Computed values

## Pt2ZnAu (C2/c)
SG4 results
density of states within about 0.4 eV of the Fermi level: 0.510 states/eV per atom
energy of mixing from PtZn and PtAu in the Pmmn structure: -21.90 meV/atom

## NbSnS3Se (P3m1)
optB88-vdW results
density of states within about 0.4 eV of the Fermi level: 0.356 states/eV per atom

## orthorhombic Ga₅U₃ (Cmmm, no. 65), substitutional Ge impurity at the Ga site (Ge_Ga) (site 2 of 3), 5% Ge doping
BEEF-vdW results
density of states within about 0.4 eV of the Fermi level: 1.732 states/eV per atom

## cubic Co₄MnTi (F4̄3m, no. 216)
r2SCAN results
remark: doubtful
density of states within about 0.4 eV of the Fermi level: 0.880 states/eV per atom
spin polarisation near the Fermi level: -52.37 %
largest spin moment on one atom: 3.758 μB

## Ba2AuIn4Ge3 (C222), Ga substituting for Ge (4-fold site), 1 in 9
PBEsol results
density of states within about 0.4 eV of the Fermi level: 0.386 states/eV per atom

## monoclinic Ni₈Y₃Ca (Cm, no. 8), substitutional Cu impurity at the Ni site (Cu_Ni) (site 3 of 4), on 1 of 24 sublattice sites
LDA results
density of states within about 0.4 eV of the Fermi level: 0.750 states/eV per atom

## triclinic Sc₆As₂P₃S (P1̄, no. 2), substitutional Ti impurity at the Sc site (Ti_Sc) (next to 1 As, 3 P and 2 S), on 1 of 18 sublattice sites
HSE06 results
density of states within about 0.4 eV of the Fermi level: 0.193 states/eV per atom

## Sr2Rh3Pt (R-3m), neutral Rh vacancy, 24-atom cell
r2SCAN+D3(BJ)-ATM results
density of states within about 0.4 eV of the Fermi level: 0.720 states/eV per atom

## tetragonal Fe₂B (I4/mcm, no. 140), substitutional Ir impurity at the Fe site (Ir_Fe), on 1 of 16 sublattice sites
r2SCAN results
density of states within about 0.4 eV of the Fermi level: 0.496 states/eV per atom
spin polarisation near the Fermi level: -32.06 %
net spin moment of the cell: 34.03 μB
largest spin moment on one atom: 2.408 μB

## Li2CdGe (Fm-3m), neutral Cd-on-Li antisite, 32-atom cell
WC results
density of states within about 0.4 eV of the Fermi level: 0.254 states/eV per atom

## Hf2Ru6C (Fm-3m), neutral Ru-on-Hf antisite, 36-atom cell
r2SCAN+SOC results
density of states within about 0.4 eV of the Fermi level: 0.813 states/eV per atom

## tetragonal AuRhBa₂N (P4/mmm, no. 123)
HSE06 results
density of states within about 0.4 eV of the Fermi level: 0.342 states/eV per atom
shear modulus (Hill average): 29.83 GPa
Young's modulus (Hill average): 77.33 GPa
elastic constant C11: 96.83 GPa
elastic constant C12: 27.22 GPa
elastic constant C13: 28.28 GPa

## tetragonal Ni₄Y₂GeAs₃ (P4̄m2, no. 115)
SG4 results
density of states within about 0.4 eV of the Fermi level: 0.497 states/eV per atom

## tetragonal AlCu₂Ti₃ (P4/mmm, no. 123), neutral H at an interstitial site (Hᵢ), 24 atoms per supercell
AM05 results
density of states within about 0.4 eV of the Fermi level: 1.013 states/eV per atom

## tetragonal PdRhFe₂ (P4/mmm, no. 123), substitutional Pt impurity at the Pd site (Pt_Pd), on 1 of 8 sublattice sites
PBEsol results
density of states within about 0.4 eV of the Fermi level: 0.869 states/eV per atom
net spin moment of the cell: 0.000 μB
largest spin moment on one atom: 2.886 μB

## hexagonal Zr₅CSb₃ (P6₃/mcm, no. 193)
WC results
density of states within about 0.4 eV of the Fermi level: 0.546 states/eV per atom

## ScHfAl4 (F-43m)
LDA results
density of states within about 0.4 eV of the Fermi level: 0.423 states/eV per atom

## fcc Ir, Y substitutional (Y_Ir), on 1 of 27 sublattice sites
HSE06 results
density of states within about 0.4 eV of the Fermi level: 0.710 states/eV per atom

## A15 W, Ga substitutional (Ga_W) (14-fold site), on 1 of 32 sublattice sites
HSE06 results
density of states within about 0.4 eV of the Fermi level: 0.318 states/eV per atom

## tetragonal ZrYSb (I4/mmm, no. 139), substitutional Pb impurity at the Sb site (Pb_Sb), on 1 of 10 sublattice sites
PBEsol results
density of states within about 0.4 eV of the Fermi level: 0.918 states/eV per atom

## monoclinic In₈Cu₄Ca (C2/m, no. 12), neutral In vacancy (V_In) (site 4 of 4), 26 atoms per supercell
HSE06 results
density of states within about 0.4 eV of the Fermi level: 0.292 states/eV per atom

## ScMnFe4 (F-43m), Os substituting for Fe, 1 in 16
HSE12s results
remark: doubtful: the run may have ended in a false, metastable or unconverged electronic or spin state
density of states within about 0.4 eV of the Fermi level: 0.536 states/eV per atom
spin polarisation near the Fermi level: -34.88 %
net spin moment of the cell: 61.71 μB
largest spin moment on one atom: 4.497 μB

## D022 NbPd3 (I4/mmm), Na substituting for Pd (site 1 of 2), 1 in 27
r2SCAN results
density of states within about 0.4 eV of the Fermi level: 0.494 states/eV per atom

## cubic PdSrP (P2₁3, no. 198)
BEEF-vdW results
density of states within about 0.4 eV of the Fermi level: 0.398 states/eV per atom

## tetragonal WTi₂Si₂ (P4/mbm, no. 127), neutral W vacancy (V_W), 30 atoms per supercell
HSE06 results
density of states within about 0.4 eV of the Fermi level: 0.352 states/eV per atom

## cubic Sb₅Se₈ (F4̄3m, no. 216), substitutional S impurity at the Se site (S_Se) (3-fold site), on 1 of 32 sublattice sites
r2SCAN results
remark: doubtful: the cells may differ in a second way, such as a distortion that only some of them made, so their differences needn't come from the stated change
density of states within about 0.4 eV of the Fermi level: 0.192 states/eV per atom

## hexagonal InCu₆Ag (P6̄m2, no. 187), neutral Cu vacancy (V_Cu) (site 2 of 2), 24 atoms per supercell
HSE06 results
density of states within about 0.4 eV of the Fermi level: 0.220 states/eV per atom

## tetragonal La₈Ge₅Sn (I4̄, no. 82), substitutional As impurity at the Ge site (As_Ge) (site 1 of 2), on 1 of 10 sublattice sites
PBEsol results
density of states within about 0.4 eV of the Fermi level: 0.643 states/eV per atom

## ε-FeSi-type NiSi, substitutional Be impurity at the Si site (Be_Si), on 1 of 16 sublattice sites
HSEsol results
density of states within about 0.4 eV of the Fermi level: 0.213 states/eV per atom

## orthorhombic Ni₅PtFe₂ (Cmmm, no. 65), substitutional Ru impurity at the Fe site (Ru_Fe), 25% Ru doping
PBEsol results
density of states within about 0.4 eV of the Fermi level: 1.101 states/eV per atom
spin polarisation near the Fermi level: -43.63 %
net spin moment of the cell: 17.31 μB
largest spin moment on one atom: 2.968 μB

## Zr3MoAl2N2 (P3m1), Bi substituting for Zr (site 1 of 3), 1 in 12
HSE06 results
density of states within about 0.4 eV of the Fermi level: 0.316 states/eV per atom

## A15 Mo3Al (Pm-3n), Co substituting for Mo, 4.17% Co
r2SCAN results
density of states within about 0.4 eV of the Fermi level: 0.518 states/eV per atom